{"compound": "MnIr4", "space_group": "I4/m, no. 87", "system": "(110)-oriented surface, 12.7 Å film", "method": "DFT (LDA)", "remark": "not the ground state", "net spin moment [Bohr magnetons per atom]": 0.53}